First-principles data

H/Ge(111) at a coverage of one H on every top-layer Ge atom, etch step (*Ge)SiI3 + HF(g) → *GeH + SiI3F(g) (HF breaking the last Si-Ge back bond), 1.25 nm² surface cell by rev-vdW-DF2//r2SCAN+rVV10 (remark: r2SCAN+rVV10 missed its lab check on barriers; a lower path may exist) -> activation barrier (from the adsorbed state) 1.80 eV, transition-state energy (relative to the separated reactants) 1.59 eV, reverse barrier (from the adsorbed products) 2.36 eV
ZnO, Na_Zn-Al_Zn complex, charge 0, C1 symmetry, local vibrational mode: the 4th highest of 7, mostly of atoms other than the defect's Al by DFT-r2SCAN (remark: its lab check passed, but had no case like this) -> harmonic wavenumber 662 cm-1
amorphous Si3N4 with 4.3 NH2 and 4.3 NH per nm², reaction N-H* + Hf(NMe2)4 → N-Hf(NMe2)3* + HNMe2 (first ligand exchange), 1.16 nm² surface cell by RPBE//r2SCAN+rVV10 (remark: r2SCAN+rVV10 missed its lab check on barriers; its edge-sharing tetrahedra may be unusually reactive; one patch of a glass that a learned potential made; the path ends above the lowest product, and the step's own rise may be far lower) -> overall barrier (largest rise from any state to a later one, desorption included) 1.43 eV
amorphous HfO2 on amorphous Al2O3, Al atom (bonded to 5 O at 1.71 to 2.08 Å; 3.2 Å from the defect's centre; 0.8 Å into the amorphous Al2O3 from the interface) at an O vacancy (charge +2; 0.1 Å into the amorphous Al2O3 from the interface) in a stack by PBEsol ΔSCF on HSE06 geometries (remark: atoms' shifts narrowly missed their lab check; one small model of the interface; includes a wider rearrangement of the stack; atoms move off their sites; a lower structure may be missing; the frozen core made Al's shifts 12% off in test molecules) -> core-level Al 2p binding-energy shift (relative to the same atom without the defect) 0.23 eV, initial-state part of the Al 2p shift (relative to the same atom without the defect) 0.23 eV, final-state (screening) part of the Al 2p shift (relative to the same atom without the defect) 0.00 eV
GaAs, Mg_Ga-B_Ga complex, charge -1, atom: Mg with 4 As at 2.54 to 2.56 Å, part of the defect by r2SCAN ΔSCF (remark: such values missed their lab check, which had only other elements; one k-point can split like atoms by about 0.3 eV; the frozen core may make Mg's shifts 10 to 20% too large) -> core-level Mg 2p binding-energy shift (relative to Mg on Ga's site at charge -1) 0.07 eV, initial-state part of the Mg 2p shift (relative to Mg on Ga's site at charge -1) 0.07 eV, final-state (screening) part of the Mg 2p shift (relative to Mg on Ga's site at charge -1) 0.00 eV
cubic BAs in F-43m, relaxed [111] tensile loading at a fixed hydrostatic pressure of 4 GPa, with the pressurized crystal as the stress and strain reference by DFT-PBEsol (remark: not checked against measurements) -> ideal tensile strength (first peak of the true stress) 33.9 GPa, engineering tensile strain at the peak stress 16.6 %
α-Al2O3 in R-3c, Co_Al defect, total magnetic moment 0 μB for q = 0 and 1 μB for q = -1, metastable configuration at q = -1 by DFT-r2SCAN (remark: a lower electronic state was found; such barriers missed their lab check, and real ones can be far lower) -> Marcus capture barrier (electron capture at charge 0) 0.89 eV, classical capture barrier from the configuration-coordinate curves (hole capture at charge -1) 1.05 eV, Marcus capture barrier (hole capture at charge -1) 0.86 eV
InP, Au_i defect, net charge +1 e by DFT-r2SCAN -> distance from Au to P (the 3 nearest P) 2.51 Å, stretching force constant between Au and P (the 3 nearest P) 3.1 eV/Å², distance from Au to In (the 3 nearest In) 2.76 Å, stretching force constant between Au and In (the 3 nearest In) 3.7 eV/Å²
AlN, H_i-Mg_Al complex, charge +1, spin 1/2, about Cs symmetry, nucleus: N with 3 Al at 1.85 to 1.88 Å and 1 Mg at 1.98 Å, 3.29 Å from the atom with the most spin, mean of 2 alike by PBEsol on HSE06 geometries -> isotropic ¹⁴N hyperfine coupling a 1.44 MHz, axial ¹⁴N hyperfine coupling b (A∥ = a + 2b) 3.28 MHz, quadrupole coupling eQVzz/h of ¹⁴N 0.54 MHz, net spin on the atom (in its Voronoi cell) 0.066 electrons
Zr(NMe2)4 adsorbed on GaN(0001), with NH2 on three in four of the top Ga atoms and NH3 on the rest, not dissociated, surface concentration 0.95E14 cm-2 by r2SCAN+rVV10 (remark: the slab has an unscreened polarization field) -> net Bader charge on the adsorbate 0.01 e, vacuum level shift on adsorption -0.11 eV
amorphous 2:1:1 indium-gallium-zinc oxide, O atom (bonded to 1 In, 1 Ga and 1 Zn; 3.23 Å from the defect) at interstitial H (charge -1; as a hydroxyl; nearest metals In at 2.4 Å, Ga at 2.5 Å, In at 2.8 Å, In at 2.8 Å and In at 3.2 Å) by LAK on r2SCAN geometries (remark: such values missed their lab check; a learned potential made the glass; it may ionize in a larger cell; metals trap two of the electrons, and in HSE06 such forms are almost never as stable as charge +1; includes a lasting rearrangement of the glass) -> quadrupole coupling C_Q of ¹⁷O -4.96 MHz
TiO2 in the rutile structure with Ti partially replaced by Ga and V (1 and 1, respectively, in 16 formula units), energetically most favorable arrangement found, stress-free monoclinic cell (Cm), referred to ideal rutile axes with a ≤ b by DFT-PBEsol (remark: not checked against measurements) -> lattice constant a 4.594 Å, lattice constant b 4.594 Å, lattice constant c 2.937 Å, volume per formula unit 30.99 Å³, largest deviation of a cell angle from 90° 0.3 degrees
H adatom on CO-precovered, Si-terminated NiSi2(111) (7.8 CO per nm²), surface cell area 1.15 nm² by rev-vdW-DF2 (remark: the layer has a lower arrangement that the search missed; the layer is metastable) -> shortest bond from adsorbate H to surface Si 1.50 Å
amorphous 1:4:1 indium-gallium-zinc oxide, Zn atom (bonded to 5 O; 3.50 Å from the defect) at an O vacancy holding two H (charge +2; as one H on metal and a hydroxyl; the missing O was bonded to 1 In, 1 Ga and 1 Zn; nearest metals Ga at 2.1 Å, Zn at 2.2 Å, In at 2.7 Å, Ga at 2.8 Å and Zn at 3.1 Å) by LAK on r2SCAN geometries (remark: such values missed their lab check; a learned potential made the glass; the sign means little, as η is near 1) -> quadrupole coupling C_Q of ⁶⁷Zn -12.2 MHz
gaseous BMe2Et, name: ethyldimethylborane by binary-encounter-Bethe (BEB) theory on G0W0 levels//ωB97X-D3(BJ) (remark: not checked against measurements) -> total electron-impact ionization cross section at 12 eV 0.231 Å², total electron-impact ionization cross section at 15 eV 1.55 Å², total electron-impact ionization cross section at 20 eV 5.10 Å², total electron-impact ionization cross section at 30 eV 10.1 Å², total electron-impact ionization cross section at 50 eV 14.0 Å², total electron-impact ionization cross section at 70 eV 14.7 Å²
amorphous GeSe2, one NH3 molecule, at one cell's lowest site, centred 2.79 Å from the nearest atom of the undisturbed glass, closest contact N to Ge 1.99 Å by r2SCAN+rVV10 (remark: not checked against measurements; a learned potential made the glass; bonds of the glass change) -> solution energy (from the free gas, negative if bound) -1.08 eV, zero-point correction to the solution energy 0.12 eV
non-crystalline Ga-Zn oxide of metal composition Ga:Zn = 5:1, O atom (bonded to 3 Ga; 3.14 Å from the defect) at an O vacancy (charge +2; the missing O was bonded to 2 Ga and 1 Zn; nearest metals Ga at 2.1 Å, Ga at 2.5 Å, Zn at 2.6 Å, Ga at 2.9 Å and Ga at 3.3 Å) by HSE06 on r2SCAN geometries (remark: such values missed their lab check; a learned potential made the glass; includes a lasting rearrangement of the glass; the sign means little, as η is near 1) -> quadrupole coupling C_Q of ¹⁷O 4.50 MHz
Cl adsorbed on clean RuAl(110), coverage 12.0 nm⁻², 1.00 nm² surface cell by r2SCAN+rVV10 (remark: a rebuilt layer, which a real surface needn't reach; from a provisional projection; r2SCAN+rVV10's magnetism here may be an artefact) -> mean ICOHP of the intact back bonds to Ru before the modification (lifted surface Al bonded to 3 Cl of the added atoms) -2.08 eV, mean ICOHP of the intact back bonds to Ru after the modification (lifted surface Al bonded to 3 Cl of the added atoms) -1.67 eV
N-substituted ZnTe (F-43m, Te-site dopant fraction 6.25%, dopant concentration 1.1×10²¹ cm⁻³), ordered neutral dopants, r2SCAN+rVV10 lattice parameters of the pristine host, spin-orbit coupling neglected by LAK on r2SCAN geometries (remark: the same calculation in HSE06 missed its lab check) -> calculated change in the band gap on doping (between the host-like band edges) -0.615 eV
cubic ScAl in Pm-3m, Li solute, element-rich limits at μi = μi(pure element) or where a vacancy formation energy reaches zero, other compounds neglected by PBEsol on r2SCAN geometries (remark: the same calculation in r2SCAN missed its lab check; this route is in doubt) -> equilibrium activation energy of diffusion by Sc vacancies, from its most stable site (Sc-rich) 3.93 eV, equilibrium activation energy of diffusion by Al vacancies, from its most stable site (Sc-rich) 3.38 eV, equilibrium activation energy of diffusion by Sc vacancies, from its most stable site (Al-rich) 2.10 eV, equilibrium activation energy of diffusion by Al vacancies, from its most stable site (Al-rich) 5.28 eV
wurtzite BeO in P63mc, F on O's site next to interstitial H, charge -2 by DFT-r2SCAN (remark: such values missed their lab check) -> initial-state O 1s binding-energy shift from the perfect crystal (one atom 2.1 Å from the defect's centre, the lower in value of 2 sorts there) -2.02 eV, initial-state O 1s binding-energy shift from the perfect crystal (one atom 2.1 Å from the defect's centre, the higher in value of 2 sorts there) -1.95 eV, initial-state O 1s binding-energy shift from the perfect crystal (mean over 2 atoms 2.6 Å from the defect's centre) -1.76 eV, initial-state O 1s binding-energy shift from the perfect crystal (mean over 2 atoms 2.9 Å from the defect's centre) -1.23 eV, initial-state O 1s binding-energy shift from the perfect crystal (one atom 3.0 Å from the defect's centre) -1.29 eV, initial-state O 1s binding-energy shift from the perfect crystal (one atom 3.4 Å from the defect's centre) -1.54 eV
Co/Si-terminated CoSi2(110) with adsorbed CH2CHNH2 by detailed balance with unit sticking on r2SCAN+rVV10//rev-vdW-DF2 (remark: the same calculation in rev-vdW-DF2 missed its lab check on binding energies) -> log10 of the desorption rate constant in s⁻¹ (200 °C) 0.1, log10 of the desorption rate constant in s⁻¹ (300 °C) 3.3, log10 of the desorption rate constant in s⁻¹ (400 °C) 5.5
Zr silicate Zr-O scission by HF with H3O⁺ (aqueous, cluster model ZrF3-OSi(OH)3), via initial addition of the incoming ligand to the metal, 1 M etchant as a preformed complex, 3 added explicit waters by ωB97M-V/SMD//B3LYP-D4 (remark: this method missed its lab check; in ωB97M-V/SMD it lies below a neighboring minimum, so is no barrier from that side; includes the metal's uptake of water; the metal may hold too few waters; forms with a further bridge, which can be much lower, were left out) -> Gibbs energy of the second transition state relative to the separated reactants (H transfer, 25 °C) -28.4 kJ/mol
K-for-Nb substitution in amorphous NbN, site average by DFT-r2SCAN (remark: not checked against measurements; a learned potential made the glass; only 1 site gave a value; sites were chosen for an easy hop of the host's atom) -> barrier to hop into a neighbouring Nb vacancy 0.56 eV, activation energy of the vacancy hop relative to Nb's own (barrier difference less binding) -1.84 eV
ZnSe, C_Se defect, defect charge -2, concentration 1e20 cm⁻³, carrier-phonon scattering not included by HSE06 (partly with r2SCAN force constants) + T-matrix and Boltzmann transport (remark: the same calculation in r2SCAN missed its lab check on dopants that give free carriers; the defect's scattering is probably a little low) -> mean phonon-defect scattering rate from the force-constant change alone (0.5 THz) 0.033 ns⁻¹, mean phonon-defect scattering rate from the force-constant change alone (1 THz) 0.64 ns⁻¹, mean phonon-defect scattering rate from the force-constant change alone (1.5 THz) 8.1 ns⁻¹, mean phonon-defect scattering rate from the force-constant change alone (2 THz) 56 ns⁻¹, mean phonon-defect scattering rate from the force-constant change alone (3 THz) 110 ns⁻¹
Ni(CH2CHCH2)2 adsorbed on Ni/Si-terminated NiSi(111) precovered with 5.2 I per nm², 1.16 nm² cell by optB88-vdW//rev-vdW-DF2 (remark: a rough estimate, and no saddle) -> energy to press the molecule through the layer, relative to the gas 0.23 eV
bare rutile TiO2(110), ordered monolayer of the sulfonic acid C8H18O3S (R-SO3H → RSO3* + H*, R = octyl, H* on a surface anion), 3.49 molecules/nm², 2 per cell by BEEF-vdW on rev-vdW-DF2 geometries (remark: this kind of calculation missed its lab check; sensitive to the slab's thickness; such changes were mostly too negative) -> change in work function on coating (the step in the vacuum level, with no band bending) -0.48 eV
interstitial H near the interface of Si2N2O on Si(001), 0.8 Å into the amorphous Si2N2O from interface 1, bonded to 1 Si at charge +1, bonded to 1 Si at charge -1 by DFT-HSE06 (remark: one site in one model; shallow levels aren't counted; includes a wider rearrangement of the stack) -> stable charge with the Fermi level at the VBM of Si 1 e, stable charge with the Fermi level at the CBM of Si -1 e
gas-phase reaction SiCl3OCH3 + CH3OH → SiCl2(OCH3)2 + HCl by ωB97X-D3(BJ) -> Si-Cl distance (reacting bond in the first reactant) 2.03 Å, Si-Cl Mayer bond order (reacting bond in the first reactant) 1.21, Hirshfeld charge on the Si in the first reactant 0.40 e, H-O distance (reacting bond in the second reactant) 0.96 Å, H-O Mayer bond order (reacting bond in the second reactant) 0.98
tetragonal ordered Mg0.5Zn0.5Se in P-4m2, H_i defect, atomically ordered alloy by r2SCAN+rVV10 -> distance from the H atom to its nearest neighbour, Se (charge +1) 1.49 Å, distance from the H atom to its nearest neighbour, Zn (charge -1) 1.71 Å
a-ZnSnO3, one Ne atom, deepest energy well in a single cell, centered 2.44 Å from the closest atom of the undisturbed matrix, with a closest contact of 2.53 Å between Ne and O by r2SCAN on r2SCAN+rVV10 geometries (remark: not checked against measurements; a learned potential made the glass; the energy may include a settling of the glass) -> solution energy (from the free gas, negative if bound) 0.41 eV
hexagonal La2O3, Y_La-Si_La complex, charge 0, spin 1/2, about Cs symmetry, nucleus: Si with 4 O at 1.64 to 1.68 Å, 1 Y at 3.19 Å and 2 La at 3.24 Å, part of the defect, 3.19 Å from the atom with the most spin by r2SCAN on HSE06 geometries (remark: this charge is never the stable one; the isotropic part lacks core polarization) -> isotropic ²⁹Si hyperfine coupling a -15.8 MHz, axial ²⁹Si hyperfine coupling b (A∥ = a + 2b) -0.38 MHz